Simulation summary

crystal, symmetry, system, method, computed smallest valence-to-conduction band gap at the same k-point [eV], experimental value
rock-salt SnTe, Fm-3m, -, r²SCAN0, 0.922, "band gap 0.18 eV (NaCl type, at L)"
Al2 P1 Sb1, #160, biaxially strained by +1.6% in the (0001) plane, HSE06, 1.026, -
InGaP2, P3m1, -4.5% biaxial strain in the (0001) plane, LDA, 0.470, "unstrained Ga0.5In0.5P (alloy, F-43m): band gap 1.92 eV (298 K, totally disordered alloy, near 1:1 Ga:In)"
In1 N2 Sc1, #156, "+2% strain along [1-100], no Poisson relaxation", PBE0, 3.054, -
Na2 O3 Te1, #28, -, HSE06@PBE, 4.415, -
Pt1 S4 Zr1, #10, -, GW (G0W0@PBE), 1.354, -
C2 Pb1 Si1, #156, biaxially strained by -0.5% in the (10-10) plane, HSE06@PBE, 1.442, -
F2 Sn1, #92, starting from the P41212 structure, HSE06@PBE, 4.892, -